With r2SCAN+rVV10, we obtain for a loss peak (mostly the O-H stretch of weakly hydrogen-bonded OH bonded to Si; the lower in wavenumber of 2 such) in the infrared difference spectrum (after less before, reacting groups only, field normal to the surface, 20 cm-1 line width) of the step O-HfCl3* + N2H4 → O-HfCl2(NHNH2)* + HCl (earlier: HfCl4 binds at O-H and loses Cl as HCl) on hydroxylated (101) face of α-cristobalite SiO$_{2}$ with 4.9 OH nm⁻² present as single silanols (1.6 nm² cell) (remark: such values missed their lab check in r2SCAN+rVV10; the product may have lower forms) a harmonic wavenumber of 3634 cm-1.
With r2SCAN+rVV10, we obtain for the band of the antisymmetric deformation of GeH3 bonded to Si (2 modes per cell) at the reacting site after the step GeH4(g) → GeH3* + H* (at two bonded surface atoms (bare Si and bare Si)) on Si(110) slab with H atoms on the remaining surface sites (1.3 nm² cell) (remark: the product may have lower forms) a harmonic wavenumber (intensity-weighted mean) of 879 cm-1 and a harmonic wavenumber with D in place of H of 625 cm-1.
With r²SCAN, we obtain for a nitrogen atom occupying an oxygen lattice site paired with a germanium atom occupying an aluminum lattice site in alpha-Al$_{2}$O$_{3}$ (charge 0, C1 symmetry, local vibrational mode: the only one) (remark: its lab check passed, but had no case like this) a harmonic wavenumber of 943 cm-1 and a harmonic wavenumber (¹⁵N in place of ¹⁴N at the defect's N) of 918 cm-1.
Calculations on the band of the bend of OH bonded to two Hf (the 2nd highest in wavenumber of 5 such; one mode per cell) at the reacting site before the step O-H* + O-HfCl3* → (O)2HfCl2* + HCl (earlier: HfCl4 binds at O-H and loses Cl as HCl) on hydroxyl-terminated monoclinic HfO$_{2}$(-111) with 2.3 terminal and 2.3 bridged OH per nm² (1.3 nm² cell) with rev-vdW-DF2 (remark: such values missed their lab check in r2SCAN+rVV10) yield a harmonic wavenumber of 936 cm-1.
Calculations on a carbon-on-silicon antisite paired with an aluminum atom occupying a silicon lattice site in 4H-SiC (space group P6$_{3}$mc) (4H polytype, charge -1, C1 symmetry, local vibrational mode: the 3rd highest of 3, mostly of atoms other than the defect's C, in a phonon gap) with RPBE at r2SCAN's lattice (remark: its lab check passed, but had no case like this) yield a harmonic wavenumber of 680 cm-1.
Calculations on the band of the skeletal bend at N bonded to two C and Ge (mixed with the Ge-N stretch of N bonded to two C and Ge; skeletal bend at Ge bonded to three Ge and N; one mode per cell) at the reacting site after the step Ge-H* + SiMe3(NMe2) → Ge-NMe2* + SiHMe3 on Ge(100)-(2×1)-H phase with all dimers doubly occupied as H–Ge–Ge–H (1.3 nm² cell) with rev-vdW-DF2 (remark: the product may have lower forms) yield a harmonic wavenumber of 337 cm-1.
Calculations on N on Si's site in β-Si3N4 (space group P63/m) (charge +2, Cs symmetry, local vibrational mode: the 4th highest of 4, mostly of atoms other than the defect's N, in a phonon gap) with r²SCAN (remark: its lab check passed, but had no case like this) yield a harmonic wavenumber of 827 cm-1 and a harmonic wavenumber (¹⁵N in place of ¹⁴N at the defect's N) of 827 cm-1.